Computed values

Task: estimate the r2SCAN+rVV10 result for monoclinic PaMg₂Tl₃Se₆ in C2/m.
Answer: atomic volume 27 A^3/atom

Task: estimate the r²SCAN result for orthorhombic Zn₂Au₃Ba₂ in Cmcm.
Answer: atomic volume 26 A^3/atom

Task: estimate the r²SCAN result for orthorhombic Mn₃Ge in Pmmn.
Answer: atomic volume 14 A^3/atom

Task: estimate the r²SCAN result for orthorhombic Ru₃Ta₅ in Cmmm.
Answer: atomic volume 16 A^3/atom